Calculated properties

Experiment gives TmAgTe2 (trigonal, CuScS2 type, P3m1) a density of 7.93 g/cm³ (X-ray). At the HSEsol level, TmAgTe2 (R-3m) shows a density of 8.02 g/cm³ and an E_compound − E_competing phases of 74 meV per atom.